Computed values

When the reaction Ta((CH3)3CN)(CH3NCH2)(N(CH3)2)2* → Ta((CH3)3CN)(N(CH3)2)2* + CH3NCH2* on N-terminated ε-TaN(10-11) is calculated with rev-vdW-DF2, the Ta-N distance in the transition state (breaking bond) is 2.80 Å, the magnitude of the transition state's imaginary frequency (rigid slab) is 138 cm-1, the net Bader charge on the adsorbate in the transition state is -0.44 e and the zero-point correction to the forward barrier is -0.02 eV.